Compound & Space group & Case & Functional & Quadrupole coupling eQVzz/h of ⁶⁹Ga [MHz] & Net spin on the atom (in its Voronoi cell) [electrons] \\
\hline
wurtzite GaN & P63mc & Li on Ga's site next to Sc on Ga's site, charge -1, spin 1/2, about C1 symmetry, nucleus: Ga with 4 N at 1.93 to 1.95 Å, 1.94 Å from the atom with the most spin, the higher in isotropic coupling's size of 2 such & DD-PBE0 on HSE06 geometries & 13.0 & -0.005 \\